- O in I4/mmm: optB88-vdW mean density of states in a window of roughly ±0.2 eV centred on EF 0.422 states/eV per atom, mean Fermi speed 5.190 10⁵ m/s
- ZrRuFeAl in F-43m: DFT-LDA mean density of states in a window of roughly ±0.2 eV centred on EF 1.002 states/eV per atom, mean Fermi speed 2.680 10⁵ m/s, spin polarization ratio near the Fermi energy -36.59 %, max. atomic spin moment ms 0.422 μ_B
- Ti2Sn in P63/mmc, uniaxially strained by +1.5% along [11-20]: DFT (PBEsol) mean density of states in a window of roughly ±0.2 eV centred on EF 0.622 states/eV per atom, strain energy 2.108 meV atom⁻¹, uniaxial stress (tension positive) 2.496 GPa
- InPbSb in P63mc, (0001) plane strained biaxially by -3%: HSE06 hybrid DFT mean density of states in a window of roughly ±0.2 eV centred on EF 0.304 states/eV per atom
- Ti3Ni3Si2Ge in P-6, with the lattice vectors of Ti3Pd3Si2Ge: DFT (PBEsol) mean density of states in a window of roughly ±0.2 eV centred on EF 0.715 states/eV per atom
- Y2NiZn in P21/m, uniaxially strained by +0.8% along [001]: mBEEF mean density of states in a window of roughly ±0.2 eV centred on EF 0.866 states/eV per atom
- ordered FeSn0.8Si0.2 in P4/mmm: BEEF-vdW mean density of states in a window of roughly ±0.2 eV centred on EF 0.526 states/eV per atom, spin polarization ratio near the Fermi energy 26.37 %, max. atomic spin moment ms 0.273 μ_B
- Ta2W3Mo2 in R-3m: optB88-vdW mean density of states in a window of roughly ±0.2 eV centred on EF 0.427 states/eV per atom
- TaNbIr6 in P-6m2, +4.5% biaxial strain in the (0001) plane: DFT-LDA mean density of states in a window of roughly ±0.2 eV centred on EF 0.483 states/eV per atom
- Pt3Rh3Al2 in Pmmm, with the lattice vectors of Pt3Cu3Al2: r2SCAN meta-GGA mean density of states in a window of roughly ±0.2 eV centred on EF 0.726 states/eV per atom
- NiSi2P3 in Imm2, -1.5% uniaxial strain along [001]: rMS-RPBEl mean density of states in a window of roughly ±0.2 eV centred on EF 0.240 states/eV per atom
- MnP-type PdSi, [010] axis strained by +2.25%, remaining dimensions unchanged: optB88-vdW mean density of states in a window of roughly ±0.2 eV centred on EF 0.242 states/eV per atom
- MnFe2MgN in P4/mmm, (001) plane strained biaxially by +2%: DFT (PBEsol) mean density of states in a window of roughly ±0.2 eV centred on EF 0.817 states/eV per atom, spin polarization ratio near the Fermi energy -39.74 %, max. atomic spin moment ms 1.630 μ_B, MAE (positive for easy axis) -0.024 meV atom⁻¹, magnetocrystalline anisotropy energy per unit volume (positive values favor an easy axis) -0.347 MJ/m³, orbital moment of the most magnetic element 0.034 μ_B
- Ta3Ti2W3 in Immm, -1.6% uniaxial strain along [001]: HSE06 hybrid DFT mean density of states in a window of roughly ±0.2 eV centred on EF 0.739 states/eV per atom, strain energy 2.653 meV atom⁻¹, uniaxial stress (tension positive) -2.770 GPa
- Co2IrNi in P4/mmm: SOGGA11 mean density of states in a window of roughly ±0.2 eV centred on EF 1.405 states/eV per atom, mean Fermi speed 2.634 10⁵ m/s, spin polarization ratio near the Fermi energy -24.72 %, max. atomic spin moment ms 1.661 μ_B, MAE (positive for easy axis) -0.148 meV atom⁻¹, magnetocrystalline anisotropy energy per unit volume (positive values favor an easy axis) -1.927 MJ/m³
- ZrFePb2O6 in Fm-3m: TM mean density of states in a window of roughly ±0.2 eV centred on EF 0.387 states/eV per atom, spin polarization ratio near the Fermi energy -100 %, max. atomic spin moment ms 1.592 μ_B
- Ir7Sn in Fm-3m, [110] axis strained by +2.4%, remaining dimensions unchanged: HSE12 mean density of states in a window of roughly ±0.2 eV centred on EF 0.459 states/eV per atom
- VNb5Sn2 in P-4m2, (100) plane strained biaxially by +1.6%: rSCAN (remark: doubtful: the cells may differ in a second way, such as a distortion that only some of them made, so their differences needn't come from the stated change) mean density of states in a window of roughly ±0.2 eV centred on EF 1.201 states/eV per atom
- Ta7Ni in I4/mmm: HSE06 hybrid DFT mean density of states in a window of roughly ±0.2 eV centred on EF 0.523 states/eV per atom
- Li4Ag in I4/m: SOGGA mean density of states in a window of roughly ±0.2 eV centred on EF 0.394 states/eV per atom
- FeCu2Al4 in R-3m: r2SCAN meta-GGA mean density of states in a window of roughly ±0.2 eV centred on EF 0.326 states/eV per atom, total-energy difference E − E_R3m -44.01 meV atom⁻¹
- Sn5Pb3Si2 in Imm2, (010) plane strained biaxially by -4.5%: r2SCAN meta-GGA mean density of states in a window of roughly ±0.2 eV centred on EF 0.179 states/eV per atom, half-trace of the in-plane stress tensor (compression negative) -3.330 GPa
- Ni2CuAl4 in R-3m: SOGGA mean density of states in a window of roughly ±0.2 eV centred on EF 0.473 states/eV per atom
- BaSrNi6 in R-3m, at 2 GPa: DFT (PBEsol) mean density of states in a window of roughly ±0.2 eV centred on EF 0.904 states/eV per atom
- Mo3GeSi5 in I4mm, (110) plane strained biaxially by +2%: HSE06 hybrid DFT mean density of states in a window of roughly ±0.2 eV centred on EF 0.048 states/eV per atom
- ScHfIrCo in F-43m, (110) plane strained biaxially by +2%: MS-PBEl mean density of states in a window of roughly ±0.2 eV centred on EF 0.331 states/eV per atom, mean Fermi speed 4.801 10⁵ m/s, spin polarization ratio near the Fermi energy 62.62 %, max. atomic spin moment ms 1.420 μ_B
- Pt5Ni2 in I4/mmm, [110] axis strained by +1.5%, remaining dimensions unchanged: HISS (remark: doubtful: the cells may be in different spin or electronic states, so their differences needn't come from the stated change) mean density of states in a window of roughly ±0.2 eV centred on EF 0.471 states/eV per atom, spin polarization ratio near the Fermi energy -50.65 %, max. atomic spin moment ms 1.018 μ_B
- Ce3Ni2B2N3 in I4/mmm, (001) plane strained biaxially by +1%, remaining dimensions unchanged: HISS mean density of states in a window of roughly ±0.2 eV centred on EF 0.478 states/eV per atom
- YGe2 in I41/amd, (001) plane strained biaxially by +2%: WC mean density of states in a window of roughly ±0.2 eV centred on EF 0.339 states/eV per atom
- Mg5Pd4Ni in P4/mmm: HSE06 hybrid DFT (remark: doubtful) mean density of states in a window of roughly ±0.2 eV centred on EF 0.250 states/eV per atom
- Mn6ZnSiN2 in P4/mmm: r2SCAN meta-GGA mean density of states in a window of roughly ±0.2 eV centred on EF 0.444 states/eV per atom, spin polarization ratio near the Fermi energy -59.21 %, max. atomic spin moment ms 3.457 μ_B
- Cu6In2SnSb in Pmm2, with the lattice vectors of Ni6In2SnSb: MGGAC mean density of states in a window of roughly ±0.2 eV centred on EF 0.262 states/eV per atom